Simulation summary

crystal & case & theory & remark & thermochemical threshold energy at 0 K [eV] \\
\hline
the gas-phase dissociative ionization e⁻ + Al(CF3)Cl → Al(CF3) + Cl⁺ + 2 e⁻ & - & ωB97M-V//ωB97X-D3(BJ) & not checked against measurements & 16.26 \\
production of SiH$_3$⁻ plus SiH$_2$Cl by dissociative attachment of a free electron to vapor-phase Si$_2$H$_5$Cl & parent molecule: chlorodisilane & r2SCAN-D4//ωB97X-D3(BJ) & not checked against measurements & 1.73 \\
the gas-phase ion-pair formation e⁻ + HfBr(NMe2)3 → HfBr(NMe2)2⁺ + NMe2⁻ + e⁻ & - & r2SCAN-D4//ωB97X-D3(BJ) & not checked against measurements & 9.56 \\
process CFCl(g) + e⁻ → CCl(g) + F⁺(g) + 2e⁻ & - & CCSD(T)//ωB97X-D3(BJ) & - & 22.23 \\
gas-phase dissociative electron attachment e⁻ + LaH(NHMe)2 → LaH(NHMe) + NHMe⁻ & - & ωB97M-V//ωB97X-D3(BJ) & not checked against measurements & 3.46 \\
gas-phase DEA reaction As$_2$H$_4$ + e⁻ → AsH$_2$AsH + H⁻ & parent molecule: diarsane & r2SCAN-D4//ωB97X-D3(BJ) & not checked against measurements & 2.29 \\
electron-attachment-induced fragmentation of vapor-phase SnFCl$_3$ into SnFCl$_2$⁻ and neutral Cl & - & r2SCAN-D4//ωB97X-D3(BJ) & not checked against measurements & -0.49 \\
gas-phase dissociative electron attachment e⁻ + Zr(iPr)Cl3 → Zr(iPr)Cl2 + Cl⁻ & - & B2GP-PLYP-D3(BJ)//ωB97X-D3(BJ) & not checked against measurements & 1.62 \\
gas-phase dissociative ionization e⁻ + WF5(OEt) → WF4(OEt)⁺ + F + 2 e⁻ & - & PBE0-D3(BJ)//ωB97X-D3(BJ) & not checked against measurements & 12.59 \\
gas-phase ion-pair formation e⁻ + Te2 → Te⁺ + Te⁻ + e⁻ & parent molecule: ditellurium & B2GP-PLYP-D3(BJ)//ωB97X-D3(BJ) & not checked against measurements & 9.49 \\
gas-phase dissociative electron attachment e⁻ + GeCl2(NMe2)2 → GeCl(NMe2)2⁻ + Cl & - & r2SCAN-D4//ωB97X-D3(BJ) & not checked against measurements & 1.62 \\
gas-phase electron-impact dissociative ionization e + Pt(OAc)$_2$ → Pt(OAc)⁺ + OAc + 2e & - & PBE0-D3(BJ)//ωB97X-D3(BJ) & not checked against measurements & 12.67 \\
gas-phase electron-impact dissociative ionization e + CF$_3$CN → CF$_3$⁺ + CN + 2e & parent molecule: trifluoroacetonitrile & r2SCAN-D4//ωB97X-D3(BJ) & - & 13.74 \\
gas-phase dissociative ionization e⁻ + GaCl(OMe) → Ga(OMe)⁺ + Cl + 2 e⁻ & - & CCSD(T)//ωB97X-D3(BJ) & not checked against measurements & 11.20 \\
the gas-phase ion-pair formation e⁻ + TaCl2Br → TaClBr⁺ + Cl⁻ + e⁻ & - & ωB97M-V//ωB97X-D3(BJ) & not checked against measurements; a ground state's spin is unsure & 8.86 \\
the gas-phase ion-pair formation e⁻ + SiHFClI → SiHFCl⁺ + I⁻ + e⁻ & - & PBE0-D3(BJ)//ωB97X-D3(BJ) & not checked against measurements & 8.39 \\
the gas-phase dissociative ionization e⁻ + C2F5CH=CH2 → C2F5⁺ + C2H3 + 2 e⁻ & parent molecule: 3,3,4,4,4-pentafluoro-1-butene & r2SCAN-D4//ωB97X-D3(BJ) & - & 13.47 \\
gas-phase dissociative ionization e⁻ + GaMeBr → GaMe⁺ + Br + 2 e⁻ & - & r2SCAN-D4//ωB97X-D3(BJ) & not checked against measurements & 10.37 \\
gas-phase dissociative electron attachment e⁻ + AlMe(NEtMe) → Al(NEtMe) + CH3⁻ & - & PBE0-D3(BJ)//ωB97X-D3(BJ) & not checked against measurements & 1.81 \\
the gas-phase dissociative ionization e⁻ + Si(OtBu)2 → Si(OtBu)⁺ + OtBu + 2 e⁻ & - & r2SCAN-D4//ωB97X-D3(BJ) & not checked against measurements & 10.54 \\
gas-phase ion-pair formation e⁻ + MoCp2Me → MoCpMe⁺ + Cp⁻ + e⁻ & - & ωB97M-V//ωB97X-D3(BJ) & not checked against measurements & 8.57 \\
dissociative ionization of gas-phase AlH$_2$(AsH$_3$) by electron impact to give AlH(AsH$_3$)⁺ + H + 2e⁻ & - & ωB97M-V//ωB97X-D3(BJ) & not checked against measurements & 9.27 \\
the gas-phase ion-pair formation e⁻ + SnCl2(SMe2) → SnCl(SMe2)⁺ + Cl⁻ + e⁻ & - & ωB97M-V//ωB97X-D3(BJ) & not checked against measurements & 6.65 \\
gas-phase electron-impact dissociative ionization e + C$_2$F$_5$Br → CF$_2$Br⁺ + CF$_3$ + 2e & parent molecule: bromopentafluoroethane & r2SCAN-D4//ωB97X-D3(BJ) & - & 12.00 \\